{"formula": "tetragonal SnPbSi₆", "sg": "P4̄2m", "xc": "GFN1-xTB (tight binding)", "lowest Γ-point phonon frequency excluding acoustic modes (imaginary reported as negative) [cm⁻¹]": 39.86}
{"formula": "trigonal SrMg₂N₂", "sg": "P3̄m1", "case": "biaxial ε∥ = +1%, (0001) plane", "xc": "GGA-PBEsol", "lowest Γ-point phonon frequency excluding acoustic modes (imaginary reported as negative) [cm⁻¹]": 136.3, "mean phonon thermal conductivity κph at a temperature of 300 K [W/(m K)]": 9.030, "κL perpendicular to c at 300 K [W/(m K)]": 9.921, "lattice thermal conductivity in the c direction at 300 K [W/(m K)]": 7.248, "mean κ_lat of the monoisotopic crystal at T = 300 K [W/(m K)]": 9.158}
{"formula": "tetragonal AgCuZnPbSe₄", "sg": "I4̄", "xc": "r2SCAN meta-GGA", "lowest Γ-point phonon frequency excluding acoustic modes (imaginary reported as negative) [cm⁻¹]": 41.25}
{"formula": "cubic TaNiSi", "sg": "F4̄3m", "case": "at 10 GPa", "xc": "HSE06 hybrid DFT", "lowest Γ-point phonon frequency excluding acoustic modes (imaginary reported as negative) [cm⁻¹]": 259.1}